| Crystal | System | Theory | Remark | Result |
|---|---|---|---|---|
| alpha-cristobalite SiO2 (101) surface carrying 4.9 × 10¹⁴ single silanols/cm² | band of the O-H stretch of weakly hydrogen-bonded OH bonded to Si (the higher in wavenumber of 2 such; 2 modes per cell) at the reacting site before the step O-SiMe3* + AlMe3 → O-AlMe2* + SiMe4 (earlier: SiMe3(NMe2) binds at O-H and loses NMe2 as HNMe2), cell covering 1.6 square nanometres | rev-vdW-DF2 | not checked against measurements | absolute IR intensity A per cell (E-field perpendicular to the surface) 1.4 km/mol |
| clean InSb(110) | reaction PH2C(CH3)3(g) → PHC(CH3)3* + H* (dissociative adsorption; PHC(CH3)3 goes to the In atom and H to the Sb atom) at two bonded surface atoms (bare In and bare Sb), 1.80 nm² cell | RPBE//r2SCAN+rVV10 | r2SCAN+rVV10 missed its lab check on barriers | activation barrier from the adsorbed state 1.54 eV; apparent activation energy (TS relative to the separated reactants) 1.35 eV; reverse activation energy 0.86 eV |
| zinc-blende BN | Be_B–Be_B, most stable geometry for each charge state | DD-r2SCAN | the spin is unsure; not checked against measurements | acceptor ionization energy (0/−) 0.40 eV; pressure coefficient of the energy separation from the VBM up to the (0/-1) level 0 meV/GPa; d[EC − ε(0/-1)]/dP 3 meV/GPa |
| C2H5 adsorbed on Mo(110) precovered with 2.3 acac per nm² | 1.75 nm² cell, acac: acetylacetonate | r2SCAN+rVV10//rev-vdW-DF2 | the same calculation in rev-vdW-DF2 missed its lab check on clean surfaces; the layer has a lower arrangement that the search missed; the clean surface's cell may differ in width | change in adsorption energy relative to the clean surface (positive = weaker binding) 0.17 eV |
| surface reaction (CH3)2NNH2(ads) → N(CH3)2(ads) + NH2(ads) on NH-covered Ru(0001) (9.8 NH per nm²) | 1.02 nm² of surface per periodic cell | harmonic transition-state theory on rev-vdW-DF2 | this method missed its lab check on clean surfaces' barriers; the layer rearranges into a higher form than its reference, and a lower one may exist; any barrier to entering the layer is left out; may be too fast, as any rise to the separated fragments isn't counted | common logarithm of the reaction probability per surface collision from the gas phase at 300 °C, layer blocking not included -6.0 |
| the gas-phase protolysis Si(OCH3)4 + HBr → SiBr(OCH3)3 + CH3OH | - | CCSD(T)//ωB97X-D3(BJ) | - | ΔH_rxn at 298 K 18.6 kJ mol⁻¹ |
| RhAl thermal ALD on Al/Rh-terminated RhAl(110) using sequential RhF6, Al(N(CH3)2)3 and H2 pulses | doses: 10 Pa for 2 s then 100 Pa for 10 s then 100 Pa for 10 s, with 5 s purges | a mean-field microkinetic model on r2SCAN+rVV10//rev-vdW-DF2 (worse than guessing on published processes) | this model missed its lab check; saturation is unsure, as dense layers rebuild the surface; growth, off the film's composition, with solid AlF3 favoured; the co-reactant alone keeps depositing its own metal | net number of Al atoms deposited per unit area per cycle at 300 °C 0.00 atoms/nm² |
| amorphous In-Zn oxide (In:Zn = 1:3) | Zn atom (with a share of the trapped electrons; neighbours O at 1.94 and 2.10 Å; H at 1.89 Å; nearest metal Zn at 2.47 Å; 1.53 Å from the defect) at an O vacancy holding one H (charge -1; as H on metal; the missing O was bonded to 1 In and 3 Zn; nearest metals Zn at 1.5 Å, Zn at 1.9 Å, In at 2.2 Å, Zn at 2.7 Å and Zn at 2.9 Å) | HSE06 ΔSCF on r2SCAN geometries | not checked against measurements; a learned potential made the glass; it may ionize in a larger cell; metals trap two of the electrons, and in HSE06 such forms are almost never as stable as charge +1; without the cell's charged background, about 0.2 eV higher per unit of positive charge | Zn 2p binding energy relative to the average for zinc in the defect-free film 0.19 eV |
| gas-phase dissociative ionization e⁻ + MgCpCl → MgCl + Cp⁺ + 2 e⁻ | - | r2SCAN-D4//ωB97X-D3(BJ) | not checked against measurements | thermodynamic energy threshold E_thr at 0 K 11.64 eV |
| reaction Hf(HN(CH3)2)(N(CH3)2)3(NH)* → Hf(N(CH3)2)3(NH)* + HN(CH3)2* on Hf/N-terminated HfN(100) | - | RPBE//rev-vdW-DF2 | no saddle was found on the path | proposed-path barrier height above the adsorbed initial state 0.17 eV |
| Ge(100)-(2×1), with one H on each dimer atom | band of the rock of CH3 bonded to N (mixed with the rock of CH3 bonded to C; the lower in wavenumber of 2 such; 2 modes per cell) at the reacting site after the step Ge-H* + Hf(NEtMe)4 → Ge-NEtMe* + HfH(NEtMe)3, 1.3 nm² cell | r2SCAN+rVV10 | the product may have lower forms | contribution of the assigned motion to the band 54 % |
| amorphous indium gallium oxide with an atomic In:Ga ratio of 1:1 | nearest metal to an H on metal at an O vacancy holding one H (charge +1) | LAK ΔSCF on r2SCAN geometries | not checked against measurements; a learned potential made the glass; without the cell's charged background, about 0.2 eV higher per unit of positive charge; some sites aren't minima in HSE06; some sites include a lasting rearrangement of the glass | avg. ΔBE(In 3d) (7 In sites, vs. mean In BE of the defect-free film) 0.22 eV; In 3d CLS (min. of 7 In sites, site BE minus average In BE in the defect-free film) -0.15 eV; highest indium 3d binding-energy shift among the 7 sites occupied by indium, with that element's mean in the defect-free film taken as zero 0.54 eV; ΔBE(In 3d) vs. the defect-free film's In mean, avg. of the 3 sites bonded to 4 O + 1 H 0.32 eV; ΔBE(In 3d) vs. the defect-free film's In mean, avg. of the 3 sites bonded to 5 O + 1 H 0.08 eV |